Computed values

Calculations on the point defect $\mathrm{Sb_{Te}}$ (site 1 of 4) in monoclinic PtSTe [Pm, No. 6] (1 in every 8 substituted) with HSE06+D3(BJ) yield a mean density of states in a window of roughly ±0.4 eV centred on E$_F$ of 0.157 states/eV per atom.

With r²SCAN+SOC, we obtain for Mo substituting for Nb in Ta6Nb2CN3 [P2/m] (1 in 4) a mean density of states in a window of roughly ±0.4 eV centred on E$_F$ of 0.401 states/eV per atom.

Calculations on the point defect $\mathrm{Os_{Ru}}$ in tetragonal Sc$_4$RuAg [P4/mmm, No. 123] (1 in every 4 substituted) with r2SCAN meta-GGA yield a mean density of states in a window of roughly ±0.4 eV centred on E$_F$ of 1.077 states/eV per atom.

With r2SCAN meta-GGA, we obtain for orthorhombic V$_3$Ir$_5$ [Amm2, No. 38] a mean density of states in a window of roughly ±0.4 eV centred on E$_F$ of 0.789 states/eV per atom, a G$_H$ of 166.5 GPa, a modulus of elasticity (Hill average) of 425.3 GPa, a VRH Poisson's ratio of 0.278, a longitudinal wave velocity of the polycrystalline aggregate of 5.663 km s⁻¹ and a polycrystalline transverse sound velocity of 3.143 km s⁻¹.

Calculations on Sc4Sb2AsTe [P2/m] with r2SCAN meta-GGA yield a mean density of states in a window of roughly ±0.4 eV centred on E$_F$ of 0.339 states/eV per atom.

With DFT (PBEsol), we obtain for monoclinic La$_3$Ag$_5$Zn$_6$ [C2/m, No. 12] a mean density of states in a window of roughly ±0.4 eV centred on E$_F$ of 0.581 states/eV per atom.

With r²SCAN+SOC, we obtain for a neutral P interstitial in BaPt2P2 [I4/mmm] (25-atom cell) a mean density of states in a window of roughly ±0.4 eV centred on E$_F$ of 0.325 states/eV per atom.

With OFR2, we obtain for the point defect $\mathrm{Sn_{In}}$ in tetragonal Hf$_2$CrIn [P4/mmm, No. 123] (1 in every 8 substituted) a mean density of states in a window of roughly ±0.4 eV centred on E$_F$ of 0.665 states/eV per atom.

With rVV10, we obtain for the point defect $\mathrm{V_{S}}^{0}$ (next to 1 Ta and 2 Zr) in orthorhombic ZrTa$_2$MoS$_8$ [Pmm2, No. 25] (calculated in a cell of 24 atoms) a mean density of states in a window of roughly ±0.4 eV centred on E$_F$ of 0.500 states/eV per atom, a total spin moment per cell of 0.000 μB and a maximum site-projected spin moment of 0.000 μB.

Calculations on Y3GeC [Cmcm] with MS-PBEl yield a mean density of states in a window of roughly ±0.4 eV centred on E$_F$ of 0.702 states/eV per atom.

With HSE06 hybrid DFT, we obtain for tetragonal CaRuFeP$_2$ [I-4m2, No. 119] a mean density of states in a window of roughly ±0.4 eV centred on E$_F$ of 0.268 states/eV per atom.

Calculations on a neutral V vacancy in V3N2 [R-3c] (40-atom cell) with DFT (PBEsol) yield a mean density of states in a window of roughly ±0.4 eV centred on E$_F$ of 0.610 states/eV per atom.

Calculations on tetragonal W$_3$Mo$_3$Pt$_2$ [P4mm, No. 99] with TASK yield a mean density of states in a window of roughly ±0.4 eV centred on E$_F$ of 0.722 states/eV per atom.

Calculations on orthorhombic MgVGaO4 [#74] with WC yield a mean density of states in a window of roughly ±0.4 eV centred on E$_F$ of 0.360 states/eV per atom, a spin polarization near E$_F$ of 96.48 % and a maximum site-projected spin moment of 1.758 μB.

With HSE06 hybrid DFT, we obtain for tetragonal CuAl$_5$ [P4/mmm, No. 123] a mean density of states in a window of roughly ±0.4 eV centred on E$_F$ of 0.296 states/eV per atom.

With HSE06 hybrid DFT, we obtain for the point defect $\mathrm{C_{i}}^{0}$ in trigonal Au$_2$Cu$_2$Sn$_3$Bi [P3m1, No. 156] (calculated in a cell of 32 atoms) a mean density of states in a window of roughly ±0.4 eV centred on E$_F$ of 0.335 states/eV per atom.

Calculations on tetragonal VSi$_2$ [I4/mmm, No. 139] with HSEsol yield a mean density of states in a window of roughly ±0.4 eV centred on E$_F$ of 0.323 states/eV per atom.

Calculations on the point defect $\mathrm{Pb_{Mg}}$ (site 1 of 2) in hexagonal CaMg$_6$La [P-6m2, No. 187] (1 in every 36 substituted) with EV93 yield a mean density of states in a window of roughly ±0.4 eV centred on E$_F$ of 0.719 states/eV per atom.

Calculations on the point defect $\mathrm{Sn_{Ga}}$ in tetragonal NbRhCoGa [I-4m2, No. 119] (x_Sn = 12.5%) with r2SCAN meta-GGA yield a mean density of states in a window of roughly ±0.4 eV centred on E$_F$ of 0.578 states/eV per atom.

With DFT (PBEsol), we obtain for the point defect $\mathrm{V_{Sc}}^{0}$ in tetragonal ScPd$_6$Sb [P4/mmm, No. 123] (calculated in a cell of 32 atoms) a mean density of states in a window of roughly ±0.4 eV centred on E$_F$ of 0.569 states/eV per atom.

With HISS, we obtain for the point defect $\mathrm{V_{Ag}}^{0}$ (next to 6 Ag and 6 Al) in orthorhombic Ag$_4$Al$_3$ [Immm, No. 71] (calculated in a cell of 35 atoms) a mean density of states in a window of roughly ±0.4 eV centred on E$_F$ of 0.237 states/eV per atom.

With HSE06 hybrid DFT, we obtain for the point defect $\mathrm{P_{Si}}$ (site 7 of 10) in rhombohedral SnGe$_3$Si$_{10}$ [R3m, No. 160] (1 in every 30 substituted) a mean density of states in a window of roughly ±0.4 eV centred on E$_F$ of 0.117 states/eV per atom.

With DFT-LDA, we obtain for trigonal SnSi$_3$ [P3m1, No. 156] a mean density of states in a window of roughly ±0.4 eV centred on E$_F$ of 0.086 states/eV per atom.

Calculations on tetragonal Zr$_8$C$_4$O [P-4m2, No. 115] with MVS yield a mean density of states in a window of roughly ±0.4 eV centred on E$_F$ of 0.449 states/eV per atom.